[HSE06] CuZnCr4S8 [I-4m2], neutral S-on-Cr antisite, 28-atom cell, from the pure elements (remark: doubtful: it includes the strain energy of another functional's geometry): formation energy E_f = 3.99 eV
[MACE-MPA-0 (machine-learned potential)] W2Nb4SiGe3 [Amm2]: ΔH_f = -0.30 eV per atom